First-principles data

- Ru(0001), with a quarter layer of O in hcp hollows (2×2), RuO4 adsorbed, 1.01 nm² cell: r2SCAN+rVV10 (remark: a lower, reacted state exists) shortest Ru_mol···Ru_surf contact 2.79 Å